DFT results

non-crystalline Ga2O3, O atom (bonded to 3 Ga; 3.45 Å from the defect) at an O vacancy (charge +2; the missing O was bonded to 3 Ga; nearest metals Ga at 2.4 Å, Ga at 2.5 Å, Ga at 2.6 Å, Ga at 3.5 Å and Ga at 3.5 Å) by r2SCAN meta-GGA (remark: such values missed their lab check; a learned potential made the glass; includes a lasting rearrangement of the glass) -> C_Q(¹⁷O) 5.63 MHz, quadrupole asymmetry parameter η 0.17
parallel-plate capacitor of wurtzite-type Al0.67Sc0.33N(0001) with both Ir(111) plates grounded, 8 cation monolayers, chemically ordered with zigzag rows of the minor cation, single-domain state, abrupt contacts to fcc Ir strained onto the film by r2SCAN+rVV10 (remark: not checked against measurements) -> second in-plane principal strain ε_2 of the electrode lattice-matched to the film (tension positive) 3.6 %, higher principal misfit strain in the electrode fitted to the film (+ tensile, − compressive) 4.1 %